Task: estimate the DFT (r2SCAN) result for La3YZn3Ga [R3m].
Answer: density 6.265 g/cm³, mean distance to the nearest neighbour 3.179 Å, lattice constant a 5.236 Å, lattice constant c 25.84 Å, mean distance from La to its 8 nearest neighbours 3.224 Å and mean distance from Y to its 8 nearest neighbours 3.188 Å

Q: What does TM give for a chlorine-for-boron substitution (6-fold site) in hexagonal Ru₂B₃ [P6₃/mmc] (1 out of 24)?
A: The density of states within about 0.4 eV of the Fermi level is 0.363 states/eV per atom.

Q: What does r²SCAN+SOC give for a neutral B vacancy in Sc2Ir5B2Si [P4/mbm] (40-atom cell)?
A: The density of states within about 0.4 eV of the Fermi level is 0.240 states/eV per atom.

Task: estimate the r²SCAN+rVV10 result for a zirconium-for-vanadium substitution in rhombohedral Ta₂V₃Mo [R3̄m] (1 out of 12) (remark: doubtful: the average over energy may be far from the value at the Fermi level itself, and can even change the other way).
Answer: density of states within about 0.4 eV of the Fermi level 0.753 states/eV per atom

Task: estimate the DFT-PBEsol result for orthorhombic Zr₂CrN₃(010) [Immm] (4.5 Å thick film).
Answer: magnetic moment 0.49 μB/atom

Task: estimate the DFT-PBEsol result for a silicon-for-germanium substitution in orthorhombic CoNiGe₄ [Fmmm] (1 out of 16).
Answer: substitution energy -0.26 eV

Q: What does HISS give for orthorhombic Ag₂GeSSe₂ [Cmc2₁]?
A: The theoretical smallest direct gap is 1.762 eV.

Q: What does DFT (r2SCAN) give for orthorhombic NbNi₂ [Cmcm] (remark: doubtful: it includes the strain energy of another functional's geometry)?
A: The formation energy is -0.24 eV/atom.

Task: estimate the MACE-MPA-0 (machine-learned potential) result for a neutral vacancy on the tellurium sublattice in rhombohedral Mo₂Se₃Te [R3m] (24-atom supercell, elemental reference states) (remark: doubtful: it includes the strain energy of another functional's geometry).
Answer: formation energy 1.53 eV

Task: estimate the hybrid DFT (HSE06) result for tetragonal TaRuCo₂(100) [I4/mmm] (7.4 Å thick film) (remark: doubtful: it includes the strain energy of another functional's geometry).
Answer: surface energy 3.25 J/m2

Q: What does DFT (r2SCAN) give for a neutral Cu vacancy in Ti2MoCu [Fm-3m] (32-atom cell)?
A: The mean outward shift of the defect site's first shell of neighbours is -0.056 Å and the largest shift of a host atom is 0.056 Å.

Q: What does DFT (r2SCAN) give for a neutral vacancy on the oxygen sublattice (site 1 of 3) in monoclinic Na₄FeO₃ [Cc] (32-atom host supercell)?
A: The theoretical widest gap near the Fermi level is 0.213 eV and the theoretical gap between filled and empty levels is 0.156 eV.

Task: estimate the DFT (r2SCAN) result for Ni5Cu4 [I4/mmm].
Answer: density of states within about 0.2 eV of the Fermi level 0.963 states/eV per atom and spin polarisation near the Fermi level -63.93 %

Q: What does DFT (r2SCAN) give for a tantalum-for-titanium substitution in rhombohedral Ti₃Ni₄ [R3̄] (1 out of 12)?
A: The substitution energy is 0.48 eV.

Q: What does WC give for orthorhombic InAlPAs(100) [Pmn2₁] (4.1 Å thick film)?
A: The theoretical smallest direct gap is 1.844 eV.

Q: What does hybrid DFT (HSE06) give for Te substituting for Ta (site 2 of 2) in SrTa4O11 [P6322] (1 in 8)?
A: The theoretical gap between filled and empty levels is 0.000 eV.

Q: What does DFT (r2SCAN) give for the (010) surface of Ga4N2PAs [Cm] (3.5 Å film)?
A: The electron affinity is 3.07 eV.

Task: estimate the GFN1-xTB (tight binding) result for rhombohedral SnGe₉Si₆ [R3m].
Answer: theoretical gap between filled and empty levels 0.050 eV

Task: estimate the hybrid DFT (HSE06) result for Ge substituting for P (site 3 of 4) in In4P2AsSb [Cm] (1 in 8).
Answer: theoretical widest gap near the Fermi level 0.367 eV and theoretical gap between filled and empty levels 0.000 eV

Q: What does hybrid DFT (HSE06) give for Ir substituting for Te in α-TeO2 [P41212] (1 in 8)?
A: The theoretical widest gap near the Fermi level is 1.455 eV, the net spin moment of the cell is 1 μB and the largest spin moment on one atom is 0.580 μB.
Experimentally, undoped TeO2 (α, P41212) has an optical gap of 3.75 eV.

Q: What does r²SCAN+SOC give for neutral tantalum on the tungsten site in tetragonal TaWMoSi₆ [I4mm] (36-atom host supercell)?
A: The density of states within about 0.4 eV of the Fermi level is 0.205 states/eV per atom.

Task: estimate the DFT (r2SCAN) result for neutral manganese on the titanium site in tetragonal Ti₂NbMn₃ [P4/mmm] (24-atom host supercell) (remark: doubtful).
Answer: mean outward shift of the defect site's first shell of neighbours 0.006 Å and largest shift of a host atom 0.086 Å

Q: What does v2-sregTM give for an atomically thin sheet of rhombohedral Bi₃Te₄ [R3̄m] (1 layer thick)?
A: The density of states within about 0.2 eV of the Fermi level is 0.483 states/eV per atom.

Task: estimate the r²SCAN+SOC result for a lead-for-tin substitution in hexagonal ZrCuSn [P6̄m2] (1 out of 12).
Answer: density of states within about 0.4 eV of the Fermi level 0.420 states/eV per atom

Q: What does optB88-vdW give for the (010) surface of W3Ag [Immm] (6.6 Å film)?
A: The density of states within about 0.2 eV of the Fermi level is 0.997 states/eV per atom.

Task: estimate the evGW@r²SCAN result for orthorhombic CuAlSeTe [I2₁2₁2₁].
Answer: theoretical band gap 1.74 eV

Task: estimate the PBEsol+D3(BJ) result for cubic Ba₄Sr₄Si₃Ge [P4̄3m] (remark: doubtful: it includes the strain energy of another functional's geometry).
Answer: formation energy -0.42 eV/atom

Task: estimate the DFT (r2SCAN) result for In substituting for Sn in Ni6SnSe2 [Cm] (1 in 4).
Answer: lattice constant a 5.177 Å, lattice constant b 5.177 Å, lattice constant c 9.655 Å, mean distance from the doped site to its 12 nearest neighbours 2.619 Å and change in volume per atom -0.024 %

Q: What does hybrid DFT (HSE06) give for tetragonal LaCoGeN(100) [P4/nmm] (9.6 Å thick film) (remark: doubtful: it includes the strain energy of another functional's geometry)?
A: The surface energy is 1.56 J/m2.

Task: estimate the vdW-DF-cx result for Sc5IrNi4 [P4/mmm] (remark: doubtful: it includes the strain energy of another functional's geometry).
Answer: formation energy -0.64 eV/atom

Q: What does PET-OMAD-S (machine-learned potential) give for a silver-for-gold substitution in hexagonal Hf₂AuN [P6₃/mmc] (1 out of 8)?
A: The substitution energy is 0.90 eV.

Task: estimate the WC result for tetragonal TiTe₄(110) [P4/mcc] (18.2 Å thick film) (remark: doubtful: it includes the strain energy of another functional's geometry).
Answer: surface energy 0.29 J/m2